DFT results

Calculations on tetragonal BiCuOTe (bismuth copper oxytelluride) in P4/nmm (metal: Ag, role: anode) with r²SCAN+rVV10 yield a capacity for Ag down to 0.05 V of 0 mAh/g.